Simulation summary

## wurtzite gallium mononitride (P6$_3$mc, hexagonal), substitutional Sc on the Ga site adjacent to a vacant Ga site, charge -2, spin 1/2, about C1 symmetry, nucleus: Ga with 4 N at 1.92 to 1.96 Å, 1.92 Å from the atom with the most spin, the higher in isotropic coupling's size of 2 such
DD-PBE0 on HSE06 geometries results
⁶⁹Ga quadrupolar coupling constant C$_Q$: 14.0 MHz
net spin within the atom's Voronoi cell: -0.004 electrons

## beta-gallia (C2/m, monoclinic), substitutional S on the O site, charge +1, spin 1/2, on the O site with 3 Ga at a mean 1.91 Å, about C1 symmetry, nucleus: Ga with 4 O at 1.82 to 1.87 Å, 2.98 Å from the atom with the most spin
PBEsol on HSE06 geometries results
remark: this charge is never the stable one
⁶⁹Ga quadrupolar coupling constant C$_Q$: 15.6 MHz
net spin within the atom's Voronoi cell: -0.002 electrons